Calculated properties

PBEsol predicts that isolated Cu(ads) on biaxially strained W(110) (ε = −1.5%, compressive) (remark: not checked against measurements) has a hopping diffusion barrier in the easiest direction of 0.316 eV.

r²SCAN+rVV10 predicts that tetragonal (P42/nmc) HfO2 with Lu on 12.5% of the cation sites and Nb on 12.5% of the cation sites (stress-free, one quasi-random Hf24Lu4Nb4O64 cell) has an effective coordination number of Lu of 7.7, a mean bond length of Lu of 2.278 Å, an effective coordination number of Hf of 6.7, a mean bond length of Hf of 2.139 Å, an effective coordination number of Nb of 4.4 and a mean bond length of Nb of 1.918 Å.

PBEsol ΔSCF on r²SCAN+rVV10 geometries gives an F atom (bonded to Si) of intact adsorbed SiF4 on a-Al2O3 with F coverage of 7.2 nm⁻² (adsorbed at an areal density of 0.90/nm²) (remark: its lab check passed, but had no case like this; one small patch, and a learned potential made the glass; the surface is metastable, as it has a lower form; at best metastable, as a reacted form is lower; a bond of the surface opens) a core-level F 1s binding energy (from the vacuum level of the adsorbate-free surface, calibrated to one measured line) of 693.23 eV.

transition-state theory on r²SCAN+rVV10 predicts that the reaction Ti-O + HF → Ti-F + H-O of one molecule with one Ti-O bond in amorphous-phase TiO2 (for cleavage of one 1.78 Å bond selected for a low transition-state energy, where the attacked Ti has 5 O neighbors and the departing O has 2 Ti neighbors, with an Ti–O–Ti angle of 131°) (remark: not checked against measurements; a learned potential made the glass; other bonds change too; includes the molecule's move from another atom, where it may react more easily; the attacked bond doesn't fully break; no tunnelling or back reaction) has a log10 of the prefactor in s⁻¹ (including the zero-point term, 25 °C) of 13.9, a log10 of the prefactor in s⁻¹ (including the zero-point term, 400 °C) of 13.2 and a log10 of the prefactor in s⁻¹ (including the zero-point term, 900 °C) of 13.0.

r²SCAN + one-dimensional multiphonon theory with HSE06 coupling gives Ta on Ge's site in diamond-cubic Ge [Fd-3m] (net spin 1 μB at charge 0 and 2 μB at charge -1) (remark: other routes probably dominate; such values missed their lab check badly, and real capture can be far faster) a direct multiphonon capture cross-section at 300 K (electron capture at charge 0) of 6.6e-24 cm².

LC-ωPBE-D3(BJ)/SMD//B3LYP-D4 predicts that H2O + In(OH)2(PH2)(H2O) → PH3 + In(OH)3(H2O) (in water) (1 mol dm⁻³ in pure water, undissociated forms, no explicit solvent) (remark: checked against only a few measurements) has a Gibbs energy of reaction at 25 °C of 20.2 kJ/mol.

r2SCAN predicts that a Zn atom (bonded to 4 O at 1.91 to 2.11 Å) in a-InGaZnO (In:Ga:Zn = 1:3:2) (undefected host, quenched structure no. 5) (remark: such values missed their lab check; a learned potential made the glass) has a quadrupole coupling C_Q of ⁶⁷Zn of 23.3 MHz and a field-gradient asymmetry η of 0.78.

r²SCAN ΔSCF predicts that a F–H defect pair (F(O)–H(i)) in zircon-type hafnium silicate (charge 0, atom: Si with 1 H at 1.45 Å, 3 O at 1.64 to 1.65 Å and 1 F at 2.10 Å, 1.5 Å from the defect) (remark: such values missed their lab check; the frozen core may make Si's shifts 10 to 20% too large) has a core-level Si 2p binding-energy shift (relative to the perfect crystal) of -0.50 eV, an initial-state part of the Si 2p shift (relative to the perfect crystal) of -0.34 eV and a final-state (screening) part of the Si 2p shift (relative to the perfect crystal) of -0.16 eV.

RPBE ΔSCF on r²SCAN+rVV10 geometries gives a C atom (in C4F4; bonded to F and 2 C) of reacted hexafluorobutadiene (split into 2 × F (on Al) and C4F4 (on Al and Ni)) on bare NiAl (110) substrate (adsorbed at an areal density of 1.08/nm²) (remark: its lab check passed, but had no case like this; other products may be lower) a core-level C 1s binding energy (from the Fermi level, calibrated to one measured line) of 285.96 eV.

optB88-vdW//r²SCAN+rVV10 predicts that the reaction O-[C3H9Si]* + HfCp(NMe2)3 → O-Hf(C5H5)(NMe2)2* + [C3H9Si]NMe2 (HfCp(NMe2)3 = (cyclopentadienyl)tris(dimethylamido)hafnium) at a full inhibitor layer of (dimethylamino)trimethylsilane (bound by SiMe3(NMe2) + H* → SiC3H9* + C2H7N; 2.5 per nm²) on amorphous HfO2 with 6.7×10¹⁴ OH/cm² (lateral cell area: 1.19 nm²) (remark: not checked against measurements; a higher saddle may lie on the way; from a constrained structure, not a true saddle; one patch of a glass that a learned potential made; the true top may be higher) has a transition-state energy (relative to the separated reactants) of 1.52 eV and an activation barrier (from the adsorbed state) of 2.67 eV.

a collision-limit estimate on CCSD(T)//PBE0-D3(BJ) predicts that the gas-phase reaction [IrCl(CO)2]2 → 2 IrCl(CO)2 (remark: not checked against measurements) has a log10 of an upper bound on the high-pressure rate constant in s⁻¹ (200 °C) of -5.8, a log10 of an upper bound on the high-pressure rate constant in s⁻¹ (300 °C) of -1.3 and a log10 of an upper bound on the high-pressure rate constant in s⁻¹ (400 °C) of 1.9.

PBE0-D3(BJ) on r²SCAN+rVV10 geometries predicts that the reaction Si-O + HBr → Si-Br + H-O of one molecule with one Si-O bond in porous methylated silica glass (SiCOH) containing two CH3 groups per three Si (modeled by Si27C18O45H54) (lowest-lying among such bonds considered) (remark: the same calculation in r2SCAN+rVV10 missed its lab check on reaction energies; the glass is a bond-switching model) has a reaction energy (from the free gas and the empty glass, negative if favourable) of -0.26 eV.

harmonic transition-state theory on r²SCAN+rVV10//rev-vdW-DF2 gives the reaction AlH(N(CH3)2)* → Al(N(CH3)2)* + H* on Al/Sc-terminated Al3Sc(111) (remark: the same calculation in rev-vdW-DF2 missed its lab check on barriers) a log10 of the forward rate constant in s⁻¹ (200 °C) of 9.2, a log10 of the forward rate constant in s⁻¹ (300 °C) of 10.1, a log10 of the forward rate constant in s⁻¹ (400 °C) of 10.8 and a log10 of the backward rate constant in s⁻¹ (300 °C, per site at unit coverages) of 8.5.

optB88-vdW//rev-vdW-DF2 gives the reaction Mo(N(CH3)2)3(NH3)* → Mo(N(CH3)2)2(NH3)* + N(CH3)2* on Mo/N-terminated β-Mo2N(001) (remark: the same calculation in rev-vdW-DF2 missed its lab check) an activation barrier from the adsorbed reactant of 0.15 eV.

LAK on r²SCAN geometries predicts that an O atom (bonded to 2 In and 2 Zn at 2.03 to 2.14 Å) in melt-quenched amorphous InGaZnO4 (quench rate 3 K/ps) (undefected host, quenched structure no. 1) (remark: such values missed their lab check; a learned potential made the glass; the sign means little, as η is near 1) has a quadrupole coupling C_Q of ¹⁷O of -1.28 MHz.

ωB97M-V/C-PCM//B3LYP-D4 gives the aqueous cleavage of the Si-O bond of Si(CH(CH3)2)(OH)2-OSiH3 (a cluster model of a low-k film or a silane's monolayer) by acid hydrolysis with H3O⁺ (3 further explicit waters, etchant at 1 mol/L, associative path) (remark: this method missed its lab check; probably too high, as the hydronium must stay beside the bond) a Gibbs energy barrier at 25 °C (largest rise from the reactants or any minimum reached first) of 97.1 kJ/mol and a log10 of the Eyring rate per bond in s⁻¹ (25 °C, 1 mol/L of etchant) of -4.2.